{"formula": "anatase titanium dioxide", "case": "N_O defect, total spin moment of 1 μB in the 0 charge state and 0 μB in the -1 charge state", "xc": "HISS", "remark": "one charge is never the lowest (negative U); the host also self-traps holes; from an extrapolated curve; such barriers missed their lab check, and real ones can be far lower", "classical barrier for hole capture at charge state -1 (configuration-coordinate diagram) [eV]": 0.25}
{"formula": "low quartz (silica)", "case": "Ga_Si-Zr_Si pair, total magnetic moment 2 μB for q = +1 and 1 μB for q = 0, metastable configuration at q = +1", "xc": "r2SCAN", "remark": "the same atoms are lower as another defect; one charge would lose its carrier to a band; depends on the cell's size; such barriers missed their lab check, and real ones can be far lower", "classical barrier for hole capture at charge state 0 (configuration-coordinate diagram) [eV]": 0.23}